{"compound": "NaAlS₂", "space_group": "R3m", "method": "r²SCAN", "mean electron effective mass [m_e]": 0.46}
{"compound": "SrZrBi₂O₈", "space_group": "C2/m", "method": "r²SCAN", "mean electron effective mass [m_e]": 0.27}
{"compound": "Ti₂SnS₆", "space_group": "P3̄m1", "method": "r2SCAN+rVV10", "mean electron effective mass [m_e]": 0.78}
{"compound": "BaSrBiI", "space_group": "R3m", "method": "r2SCAN+SOC", "mean electron effective mass [m_e]": 0.39}